First-principles data

When diffusion of the Ir vacancy along the Σ5 (310)[001] symmetric tilt grain boundary in CsCl-type IrAl is calculated with RPBE (remark: not checked against measurements), the segregation energy relative to the same defect in bulk IrAl (negative = favourable) is 0.66 eV.